Simulation summary

Formula & Space group & Case & Method & Result \\
\hline
lead zirconium sulfide Pb$_2$ZrS$_4$ & Pbam & - & HSE06 & calculated smallest valence-to-conduction band separation at the same k-point 1.80 eV; calculated E$_g$ (with SOC) 1.43 eV \\
scandium ruthenium phosphide ScRu$_2$P$_2$ & I4/mmm & (001) face & r2SCAN & surface energy σ 1.2 J m⁻² \\